{"compound": "melt-quenched amorphous InGaZnO4 (quench rate 3 K/ps)", "system": "In atom (bonded to 5 O; 3.88 Å from the defect) at an O vacancy holding one H (charge +1; as H on metal; the missing O was bonded to 1 In, 1 Ga and 2 Zn; nearest metals Zn at 1.7 Å, Zn at 1.8 Å, Ga at 2.1 Å, In at 3.0 Å and Zn at 3.2 Å)", "method": "LAK on r²SCAN geometries", "remark": "such values missed their lab check, which had only other elements; a learned potential made the glass; includes a lasting rearrangement of the glass", "quadrupole coupling C_Q of ¹¹⁵In [MHz]": 92}